Compound  Symmetry  System  Method  Remark  Result
surface step MoI₄* + Si* ⟶ MoI₃* + SiI* on tetragonal MoSi₂(112) terminated by Si  -  -  harmonic transition-state theory on r2SCAN+rVV10//rev-vdW-DF2  the same calculation in rev-vdW-DF2 missed its lab check on barriers; a lower path, on which other bonds change too, may exist  log10 of the forward rate constant in s⁻¹ (200 °C, per site at unit coverages) -0.7; log10 of the forward rate constant in s⁻¹ (300 °C, per site at unit coverages) 1.6; log10 of the forward rate constant in s⁻¹ (400 °C, per site at unit coverages) 3.2
Heusler Ni₂VAl  -  cell and coordinates from the r²SCAN meta-GGA  r2SCAN  the lattice has imaginary phonons at 295 K in one or more functionals  ballistic conductance per area (across the (001) plane) 0.642 ×10¹⁵ S/m²; ballistic conductance per area (across the (110) plane) 0.672 ×10¹⁵ S/m²; ballistic conductance per area (across the (111) plane) 0.699 ×10¹⁵ S/m²
N(Si)2(Ga) dangling-bond defect near the interfaces of Si₃N₄ with the polar faces of GaN  -  1.5 Å into the amorphous Si3N4 from interface 1, the Ga face, (0001), of GaN against Si3N4, total charge 0, reaction: N-H → bare N + H on a nearby anion  RPBE + transition-state theory with a kT/h prefactor  one path at one site in one model; not checked against measurements  log10 of the zero-point-corrected forward rate per second (at 125 °C) 10.8; log10 of the zero-point-corrected forward rate per second (at 400 °C) 11.9
native oxide of molybdenum, modeled as amorphous MoO₃ with 4.1 OH per nm²  -  reaction Ru(dmpd)2 → Ru(dmpd)* + dmpd* (Ru(dmpd)2 = bis(2,4-dimethylpentadienyl)ruthenium), in-plane cell area 1.46 nm²  rev-vdW-DF2//r2SCAN+rVV10  not checked against measurements; one patch of a glass that a learned potential made  reaction energy (from the separated reactants to the adsorbed products, with the surface annealed) 0.09 eV
O vacancy near the interface of amorphous Al₂O₃ on bixbyite In₂O₃(001)  -  0.0 Å into the bixbyite In2O3 from interface 1, total charge +2, reaction: H in the O vacancy + H on a nearby anion → the vacancy + H2  r2SCAN  one path at one site in one model; not checked against measurements  forward barrier 1.30 eV; reverse barrier 0.11 eV; reaction energy (final less initial state) 1.19 eV
α-quartz SiO2  P3221  As on Si's site next to As on Si's site, charge +1, spin 1/2, about C1 symmetry, nucleus: As with 4 O at 1.71 to 2.00 Å, part of the defect and with the most spin  PBEsol on HSE06 geometries  this charge is never the stable one; the isotropic part lacks core polarization; in a test radical the isotropic part was over 25% off the all-electron value  isotropic ⁷⁵As hyperfine coupling a 4104 MHz; axial ⁷⁵As hyperfine coupling b (A∥ = a + 2b) 71.2 MHz
gallium arsenide  -  Ga-site C, zero net charge, N↑ − N↓ = 1  HSE06 (partly with r2SCAN force constants) + T-matrix and Boltzmann transport  the same calculation in r2SCAN missed its lab check; leaves out scattering by the defect's spin or reorientation; the change in the bonds probably reaches beyond the atoms calculated; from a small supercell, whose images affect the defect strongly  threshold defect concentration (lowering the lattice thermal conductivity at 300 K by 10%) 1.4e+19 cm⁻³; threshold defect concentration (lowering the lattice thermal conductivity at 300 K by 50%) 1.9e+20 cm⁻³
a-In–Ga–Zn–O with cation ratio In:Ga:Zn = 5:1:6  -  O atom (neighbours Ga at 1.87 Å (which has 4 O), Zn at 2.01 Å (4 O), In at 2.09 Å (5 O); 2.37 Å from the defect) at an O vacancy (charge +2; the missing O was bonded to 2 In and 1 Zn; nearest metals Zn at 2.1 Å, In at 2.4 Å, In at 2.4 Å, Zn at 3.0 Å and In at 3.3 Å), 1 eV smearing, energy calibration from the experimental ZnO peak position  r2SCAN with a full core hole  not checked against measurements; a learned potential made the glass; includes a lasting rearrangement of the glass  peak cross-section of the O K-edge absorption (1st of 3 peaks) 0.77 Mb; peak cross-section of the O K-edge absorption (2nd of 3 peaks) 1.11 Mb; peak cross-section of the O K-edge absorption (3rd of 3 peaks) 0.44 Mb
the gas-phase dissociation LaH2(NH2)⁺ (rearranged) → LaH(NH2) + H⁺  -  -  ωB97M-V//ωB97X-D3(BJ)  not checked against measurements  dissociation energy at 0 K 10.00 eV
gaseous PO2F  -  name: fluorodioxophosphorus  ωB97M-V without VV10//ωB97X-D3(BJ)  -  dipole moment 1.33 D
Al adatom on Al-terminated θ-CuAl2(211)  -  non-reconstructed surface, lowest-γ termination  RPBE + transition-state theory with r2SCAN vibrations  the same calculation in r2SCAN missed its lab check on pure metals' adatoms; this ideal face wouldn't be stable in equilibrium  log10 of the defect's own diffusion coefficient in cm²/s at 300 °C (along [-111]) -6.8; log10 of the surface mass-transport diffusivity δD in cm³/s at 100 °C (along [-111], stoichiometric crystal) -20.5; log10 of the surface mass-transport diffusivity δD in cm³/s at 300 °C (along [-111], stoichiometric crystal) -16.4; log10 of the surface mass-transport diffusivity δD in cm³/s at 400 °C (along [-111], stoichiometric crystal) -15.3
a-In–Ga–Zn–O with cation ratio In:Ga:Zn = 2:1:1  -  O atom (bonded to 1 In, 1 Ga and 1 Zn; 2.07 Å from the defect) at interstitial H (charge +1; as a hydroxyl; nearest metals In at 2.6 Å, In at 2.8 Å, Ga at 2.8 Å, In at 2.9 Å and Ga at 3.1 Å)  r2SCAN  such values missed their lab check; a learned potential made the glass  quadrupole coupling C_Q of ¹⁷O 3.21 MHz; field-gradient asymmetry η 0.87
a-In–Ga–Zn–O with cation ratio In:Ga:Zn = 1:4:1  -  O atom (bonded to 2 Ga and 1 Zn; to 1 In, 1 Ga and 2 Zn without the defect; 3.51 Å from the defect) at an O vacancy holding one H (charge +1; as H on metal; the missing O was bonded to 1 In and 2 Ga; nearest metals Zn at 2.0 Å, In at 2.3 Å, Ga at 2.7 Å, Ga at 3.1 Å and Ga at 3.4 Å)  HSE06 on r2SCAN geometries  such values missed their lab check; a learned potential made the glass; includes a lasting rearrangement of the glass  quadrupole coupling C_Q of ¹⁷O -6.00 MHz
zirconium nitride  Fm3̄m  isolated [110] wire in vacuum, 0.43 nm in diameter,, 4 atoms/cell, cell formula Zr₂N₂  r2SCAN  this method missed its lab check on elements' work functions; magnetic here, unlike the bulk, perhaps spuriously; counted from a Fermi level inside its gap  work function 3.50 eV
the reaction CH3CH2C(O)CHCHCHCH* → CH3CH2C(O)CCHCHCH* + H* on Co(0001)  -  -  rev-vdW-DF2  -  C-H distance in the transition state (breaking bond) 1.67 Å; magnitude of the transition state's imaginary frequency (rigid slab) 841 cm-1; net Bader charge on the adsorbate in the transition state -1.36 e; zero-point correction to the forward barrier -0.16 eV
initially clean AlN(101̄0) after adsorption of 13.0 F atoms per nm²  -  reaction F(g) → F(surface), 0.93 nm² slab cell  rev-vdW-DF2//r2SCAN+rVV10  not checked against measurements; a rebuilt layer, which a real surface needn't reach; not fully relaxed  mean reaction energy (from zero up to this coverage) -5.05 eV
the gas-phase dissociative ionization e⁻ + LuF → Lu⁺ + F + 2 e⁻  -  -  PBE0-D3(BJ)//ωB97X-D3(BJ)  not checked against measurements  thermochemical threshold energy at 0 K 12.70 eV
aqueous-phase ligand exchange between [WO₂(OH)₂(H₂O)₂] and H₂O₂ yielding [WO(O₂)(OH)₂(H₂O)₂] + H₂O  -  ligand, in any protonation state: peroxide  ωB97M-V/SMD//B3LYP-D4 with no outer waters  not checked against measurements, and ωB97M-V/SMD's mean absolute error on binding constants is 8.1 log units  log10 of the equilibrium constant at 25 °C 2.6; standard Gibbs energy of reaction at 25 °C -15.0 kJ/mol
gallium nitride  -  interstitial Pt, total magnetic moment 0 μB for q = +4 and 1 μB for q = +3  DD-r2SCAN  one charge is never the lowest (negative U); such values missed their lab check  relaxation energy (charge +4, from the geometry of charge +3) 0.94 eV; Huang Rhys factor (charge +4, from the geometry of charge +3) 23; effective phonon energy (charge +4, along the +4/+3 configuration coordinate) 37 meV; relaxation energy (charge +3, from the geometry of charge +4) 0.98 eV; Huang Rhys factor (charge +3, from the geometry of charge +4) 25; effective phonon energy (charge +3, along the +4/+3 configuration coordinate) 35 meV
platinum dialuminide  Fm3̄m  interstitial N  r2SCAN + defect scattering theory  not checked against measurements  residual resistivity in the dilute limit 13.6 μΩ cm per at.%
non-crystalline AlF₃  -  reaction AlCl* + 2 F* → Al vacancy + AlF2Cl(g) at a top Al atom (originally bonded to 5 F), 1.39 nm² slab cell  RPBE//r2SCAN+rVV10  not checked against measurements; one site of one small amorphous model  desorption energy of the etch product 2.30 eV
a-In–Ga–Zn–O with cation ratio In:Ga:Zn = 1:3:2  -  O atom (bonded to 1 In and 2 Ga; 3.91 Å from the defect) at interstitial H (charge +1; as a hydroxyl; nearest metals Ga at 2.4 Å, Zn at 2.6 Å, In at 2.6 Å, Ga at 2.7 Å and Zn at 2.9 Å)  HSE06 on r2SCAN geometries  such values missed their lab check; a learned potential made the glass  quadrupole coupling C_Q of ¹⁷O 5.23 MHz
amorphous Si₃N₄ with surface densities of 4.3 NH₂ and 4.3 NH per nm²  -  reaction N-H* + Ru(EtCp)2 → N-Ru(EtCp)* + EtCpH (Ru(EtCp)2 = bis(ethylcyclopentadienyl)ruthenium) at a full inhibitor layer of hexafluoroacetylacetone (enol) (bound by Hhfac + NH2* → C5HO2F6* + NH3; 1.7 per nm²), 10 Pa gas pressure, 1.16 nm² cell  transition-state theory on r2SCAN+rVV10  not checked against measurements; its edge-sharing tetrahedra may be unusually reactive; one patch of a glass that a learned potential made; the slab has a lower form; with estimated vibrations  log10 of the rate constant of desorption of the gaseous product in s⁻¹ (250 °C) 5.8; log10 of the reaction probability per collision (250 °C) -32.5
near-interface Ge dangling bond backed by three Ge, Al₂O₃ on Ge(001)  -  0.7 Å into the Ge from interface 1, the upper (001) face of Ge against Al2O3, total charge 0, reaction: among the atoms of Ge• + HF, a step that breaks Ge-Ge and O-H and forms Ge-H and Ge-O  HISS  one path at one site in one model; a more direct path may be much lower; not checked against measurements  forward barrier 1.91 eV; reverse barrier 0.08 eV
reaction Co(tmeda)Cl2(g) + 3 Si2Cl6(g) → CoSi(s) + tmeda(g) + 5 SiCl4(g)  -  tmeda: tetramethylethylenediamine  RPBE//rev-vdW-DF2  this method missed its lab check, putting depositions too far uphill  electronic reaction energy -2.33 eV; reaction free energy with each gas at 1 bar (200 °C) -3.48 eV; reaction free energy with each gas at 1 bar (300 °C) -3.68 eV; reaction free energy with each gas at 1 bar (400 °C) -3.87 eV
Ru(0001) (clean surface)  -  reaction SiH3(NiPr2) → SiH2(NiPr2)* + H* (SiH3(NiPr2) = (diisopropylamino)silane), in-plane cell area 1.01 nm²  optB88-vdW//r2SCAN+rVV10  not checked against measurements; other bonds change too  reaction energy (from the separated reactants to the adsorbed products) -3.46 eV
fluorinated α-Al₂O₃(0001), θ(F) = 10.2 nm⁻²  -  reaction Al* + 3 F* + 2 Zn(C2H5)2(g) → Al vacancy + AlF(C2H5)2(g) + 2 ZnF(C2H5)(g) at a top Al atom (originally bonded to 3 F and 3 O), 1.37 nm² cell of a rebuilt version of the surface  rev-vdW-DF2//r2SCAN+rVV10  r2SCAN+rVV10 missed its lab check on which materials etch; the starting site has a lower form; the surface has many rebuilt forms, and lower ones may exist  overall reaction energy per atom removed 5.30 eV
platinum  Fm3̄m  3-layer microtwin on (111), upper and lower faces combined  PBEsol on r2SCAN geometries  not checked against measurements  fault energy 311 mJ/m²
aqueous reaction with reactants CH₃C(O)OOH and SiF₃(CH₃) and products CH₃COOH and SiF₃(OCH₃)  -  1 M undissociated species in pure water, implicit solvent only  PBE0-D3(BJ)/SMD//B3LYP-D4  checked against only a few measurements  Gibbs energy of reaction at 25 °C -301.3 kJ/mol
gaseous Al(OH)2  -  name: dihydroxoaluminium  ωB97M-V//ωB97X-D3(BJ)  -  Al 3s share of the extra electron's orbital in the relaxed anion 52 %; Al 3p share of the extra electron's orbital in the relaxed anion 22 %; O 2p share of the extra electron's orbital in the relaxed anion 12 %; share of the extra electron's orbital in the relaxed anion that lies outside the free atoms' occupied shells 9 %; root-mean-square radius of the extra electron's orbital in the relaxed anion 2.0 Å
a free-standing (011) film of 8 cation layers cut from polar orthorhombic (Pca21) HfO2  -  polar axis c, with 4 H2O taken up on each face and 1 × (H⁺ taken off on the positive face and H⁺ added on the negative face) per 37 Å² cell  r2SCAN+rVV10  not checked against measurements  mean bond length of O bound to 3 cations (at the polarization's positive face) 2.10 Å; mean Bader charge of O bound to 3 cations (at the polarization's positive face) -1.31 e; mean bond length of OH bound to 1 cation (at the polarization's positive face) 2.08 Å; mean Bader charge of OH bound to 1 cation (at the polarization's positive face) -0.67 e; mean bond length of OH bound to 2 cations (at the polarization's positive face) 2.12 Å; mean Bader charge of OH bound to 2 cations (at the polarization's positive face) -0.69 e
gas-phase dissociative ionization e⁻ + Zn(OMe) → Zn + OCH3⁺ (rearranged) + 2 e⁻  -  -  r2SCAN-D4//ωB97X-D3(BJ)  not checked against measurements  thermochemical threshold energy at 0 K 8.66 eV